Computed values

Crystal & Symmetry & Functional & K_0 [GPa] \\
\hline
LuZnGaO4 & R3m & r2SCAN & 175 \\
MnSn(BO₃)₂ & R3̄, #148 & r2SCAN & 155 \\
Nb₃Al₂ & P4/mbm, #127 & r2SCAN+rVV10 & 168 \\
LiAlSe2 & I-42d & r2SCAN & 41 \\
CrAsS₃ & P1̄, #2 & r2SCAN+rVV10 & 39 \\
MnPd7Ge2 & I4/mmm & r2SCAN & 157 \\
Y₃ZrN₄ & C2/m, #12 & r2SCAN & 191 \\
HgGaSbTe & Pmn2₁, #31 & r2SCAN+rVV10 & 45 \\
Mg₃Cu₄Al₂ & C2/m, #12 & r2SCAN & 97 \\
Mn5Ge & Cmmm & r2SCAN & 72 \\
Sr₂Rh₁₂Sn₇ & P6̄, #174 & r2SCAN & 140 \\
LaLuO3 & Pnma & r2SCAN & 155 \\
Ga2Ti2O7 & P21/c & r2SCAN & 87 \\
Ag₂GaBO₄ & Pc, #7 & r2SCAN+rVV10 & 142 \\
Cu2HgSiSe3S & Cm & r2SCAN+rVV10 & 73 \\
ZrVSi & P4/nmm, #129 & r2SCAN+D4 & 165 \\